Relaxed structures from a DFT study of Co at the coincidence interface of Ir(111) with β-Si3N4(0001)

They can include metastable forms and reference structures, such as a clean host or a free molecule. Learned potentials proposed many of the starting structures, and made any amorphous part.

A slab (CoIr125N96Si72, net moment 1.2 μB), relaxed in r2SCAN with the first 67 atoms held:
294
Lattice="13.5935 0 0 -6.7967 11.7723 0 0 0 34.08" pbc="T T F"
N 4.512 0.007 15.265
N 11.263 1.143 15.309
N 2.021 1.412 15.267
N 6.974 1.462 15.267
Si 5.238 1.579 15.294
N 4.63 4.959 15.343
N 0.153 5.286 15.309
N 8.916 5.365 15.309
N -2.256 8.92 15.267
N 1.944 9.202 15.343
N 6.962 9.406 15.343
Si -1.286 10.365 15.294
Si -4.009 11.622 15.294
Si -1.24 2.526 15.41
Si 9.57 3.73 15.41
Si -1.59 5.539 15.41
Si 5.612 6.444 15.424
Si 2.74 7.608 15.424
Si 5.184 9.514 15.424
N 11.308 3.931 15.517
N 4.512 7.856 15.495
Si 10.638 0.276 16.682
Si 7.883 1.437 16.733
Si 1.588 2.211 16.733
N 4.718 2.366 16.71
N 2.419 3.825 16.675
Si 4.221 4.007 16.731
Si 1.216 5.178 16.682
Si 8.479 6.34 16.682
N 6.784 6.451 16.665
N 2.16 6.59 16.665
N -4.545 8.058 16.675
Si -2.731 8.146 16.733
Si 7.99 9.528 16.731
Si 1.325 10.032 16.731
N -0.345 10.422 16.71
N 4.593 10.525 16.665
N -4.431 10.778 16.71
N 2.068 11.683 16.675
N -0.155 2.509 16.801
N 9.012 2.798 16.801
N -2.118 6.487 16.801
Ir 4.514 1.592 18.641
Ir 10.074 1.666 18.585
Ir 0.295 3.995 18.585
Ir 9.963 6.134 18.585
Ir -3.658 10.989 18.641
Ir -0.913 10.986 18.641
Ir -0.835 1.588 18.661
Ir 8.554 3.848 18.661
Ir 7.115 6.255 18.73
Ir -0.98 6.359 18.661
Ir 1.825 6.401 18.73
Ir 4.596 10.91 18.73
Ir 11.308 3.931 18.84
Ir 3.032 3.961 18.783
Ir 5.827 3.951 18.783
Ir 8.624 8.521 18.783
Ir 0.473 8.669 18.783
Ir 7.236 10.947 18.783
Ir 1.879 11.084 18.783
Ir 1.815 1.53 18.889
Ir 7.179 1.582 18.889
Ir 4.49 6.31 18.857
Ir 3.184 8.647 18.857
Ir 5.862 8.61 18.857
Ir -2.255 8.682 18.889
Co 0.819 11.096 6.216
N -2.275 3.942 6.517
N 4.472 7.906 6.52
N -2.308 11.748 6.498
N 11.295 1.096 6.723
N 6.996 1.214 6.711
N 2.057 1.435 6.726
N 4.479 5.053 6.707
N 0.196 5.351 6.712
N 8.85 5.371 6.712
N -2.232 8.922 6.704
N 6.984 9.258 6.716
N 1.96 9.356 6.697
Si -1.244 10.224 6.659
Si 2.826 0.039 6.949
Si 5.365 1.384 6.915
Si 2.763 7.954 6.927
Si 12.129 2.45 6.961
Si 9.621 3.99 6.954
Si -1.389 5.406 6.953
Si 5.301 6.404 6.961
Si 5.405 9.326 6.959
Si 4.018 4.128 8.037
Si -2.774 8.079 8.025
Si 10.835 0.201 8.072
Si 8.021 1.428 8.094
Si 1.541 2.321 8.054
N 4.785 2.483 8.098
N 9.068 2.874 8.14
N 2.261 3.943 8.074
Si 1.211 5.37 8.054
Si 8.333 6.258 8.05
N 6.54 6.475 8.143
N 2.269 6.85 8.14
N 9.051 7.862 8.067
Si 8.013 9.283 8.059
N -4.52 10.719 8.148
N 2.267 11.767 8.072
N -0.251 2.544 8.158
N -2.092 6.39 8.155
Si 1.522 10.127 8.197
N -0.221 10.349 8.188
N 4.704 10.313 8.163
N 4.513 0.026 9.524
N 11.303 3.932 9.55
N 11.341 1.018 9.584
N 1.982 1.456 9.571
N 7.037 1.49 9.568
Si 5.264 1.641 9.591
Si -1.243 2.479 9.627
Si 9.519 3.774 9.623
N 4.541 4.944 9.566
N 0.234 5.414 9.574
N 8.764 5.371 9.571
Si -1.537 5.569 9.617
Si 5.564 6.388 9.619
Si 2.76 7.666 9.637
N 4.528 7.849 9.555
N -2.27 8.874 9.565
N 2.027 9.274 9.632
N 7.026 9.33 9.577
Si 5.271 9.48 9.632
Si -1.257 10.321 9.573
Si -4.068 11.616 9.601
N 9.048 0.003 11.014
Si 10.814 0.184 11.021
Si 8.012 1.444 11.013
Si 1.527 2.32 11.006
N -0.248 2.495 11.048
N 4.758 2.507 11.007
N 9.043 2.893 11.043
N 2.251 3.936 11.019
Si 4.014 4.123 11.009
Si 1.209 5.365 11.015
Si 8.322 6.241 11.013
N -2.051 6.416 11.043
N 6.552 6.407 11.043
N 2.256 6.803 11.048
N 9.041 7.856 11.019
Si -2.788 8.042 10.995
Si 8.003 9.291 11.016
N -0.248 10.327 11.017
N 4.751 10.339 11.046
N -4.562 10.743 11.019
Si 1.518 10.157 11.05
N 4.512 0.009 12.424
N 2.002 1.446 12.444
N 7.013 1.466 12.441
Si 5.237 1.629 12.446
N -2.274 8.886 12.441
Si -1.245 10.339 12.447
N 11.326 1.044 12.457
Si -1.244 2.495 12.495
Si 9.545 3.754 12.494
N 11.31 3.933 12.5
N 4.531 4.975 12.459
N 0.209 5.39 12.455
N 8.803 5.362 12.454
Si -1.557 5.554 12.491
Si 5.561 6.422 12.494
Si 2.754 7.662 12.501
N 4.515 7.856 12.495
N 2.008 9.277 12.479
N 7.002 9.311 12.463
Si 5.235 9.476 12.499
Si -4.051 11.599 12.451
N 9.048 -0.001 13.93
Si 10.815 0.195 13.898
Si 8.011 1.447 13.881
Si 1.518 2.318 13.881
N -0.254 2.485 13.933
N 4.745 2.5 13.873
N 9.041 2.898 13.931
N 2.252 3.941 13.931
Si 4.033 4.122 13.905
Si 1.198 5.37 13.896
Si 8.321 6.228 13.896
N -2.046 6.413 13.932
N 6.56 6.424 13.919
N 2.251 6.795 13.921
N 9.033 7.855 13.932
Si -2.788 8.031 13.878
Si 7.988 9.307 13.907
Si 1.514 10.14 13.916
N -0.244 10.335 13.876
N 4.728 10.344 13.919
N -4.558 10.735 13.876
Ir 11.317 0.819 20.842
Ir 0.402 5.488 20.844
Ir 8.612 5.476 20.843
Ir 0.422 0.787 20.996
Ir 3.198 0.765 20.951
Ir 5.828 0.762 20.952
Ir 8.602 0.817 21.022
Ir -0.931 3.138 21.004
Ir 1.762 3.138 21.02
Ir 4.485 3.136 20.956
Ir 9.948 3.147 21.004
Ir 7.237 3.155 20.995
Ir -2.279 5.496 21.004
Ir 3.112 5.493 20.971
Ir 5.866 5.467 20.985
Ir -3.624 7.824 21.019
Ir -0.919 7.839 20.997
Ir 7.251 7.818 20.971
Ir 1.772 7.871 20.983
Ir 4.512 7.851 21.019
Ir -4.985 10.185 20.954
Ir 0.443 10.232 20.955
Ir 3.17 10.242 20.973
Ir 5.899 10.217 20.986
Ir -2.286 10.257 20.953
Ir 1.79 0 23.196
Ir 4.512 0.004 23.217
Ir 7.23 0.009 23.179
Ir 9.955 -0.001 23.189
Ir 0.422 2.351 23.202
Ir 3.148 2.354 23.18
Ir 5.869 2.363 23.197
Ir 8.59 2.372 23.204
Ir 11.303 2.352 23.188
Ir -0.918 4.71 23.185
Ir 1.793 4.722 23.189
Ir 4.499 4.708 23.186
Ir 7.221 4.724 23.196
Ir 9.947 4.72 23.185
Ir -2.274 7.06 23.204
Ir 0.448 7.069 23.196
Ir 3.142 7.076 23.193
Ir 5.869 7.054 23.193
Ir 8.582 7.062 23.19
Ir -3.639 9.419 23.178
Ir -0.921 9.421 23.196
Ir 1.795 9.436 23.186
Ir 4.525 9.426 23.194
Ir 7.242 9.414 23.186
Ir 5.867 11.763 23.195
Ir 1.79 1.57 25.412
Ir 4.505 1.572 25.39
Ir 7.227 1.579 25.413
Ir 9.952 1.581 25.393
Ir 12.665 1.572 25.403
Ir 0.427 3.929 25.391
Ir 3.142 3.927 25.394
Ir 5.87 3.931 25.4
Ir 8.589 3.933 25.403
Ir 11.308 3.929 25.404
Ir -0.922 6.281 25.403
Ir 1.788 6.282 25.404
Ir 4.51 6.283 25.403
Ir 7.235 6.279 25.404
Ir 9.952 6.278 25.393
Ir -2.28 8.638 25.413
Ir 0.435 8.637 25.401
Ir 3.153 8.64 25.401
Ir 5.873 8.636 25.402
Ir 8.597 8.63 25.395
Ir -3.639 10.988 25.391
Ir -0.925 10.999 25.39
Ir 1.797 11.002 25.395
Ir 4.513 10.998 25.404
Ir 7.229 10.991 25.4
Ir 0.436 0.785 27.582
Ir 3.155 0.787 27.575
Ir 5.869 0.787 27.576
Ir 8.59 0.795 27.575
Ir 11.304 0.787 27.575
Ir -0.93 3.147 27.576
Ir 1.786 3.139 27.573
Ir 4.512 3.146 27.56
Ir 7.227 3.144 27.579
Ir 9.953 3.147 27.577
Ir -2.285 5.492 27.577
Ir 0.438 5.495 27.576
Ir 3.149 5.499 27.569
Ir 5.87 5.495 27.576
Ir 8.59 5.502 27.576
Ir 7.231 7.848 27.569
Ir -3.639 7.85 27.573
Ir -0.927 7.855 27.579
Ir 1.789 7.852 27.575
Ir 4.512 7.853 27.576
Ir -5.007 10.207 27.56
Ir -2.285 10.21 27.578
Ir 0.436 10.205 27.56
Ir 3.154 10.209 27.569
Ir 5.875 10.21 27.575
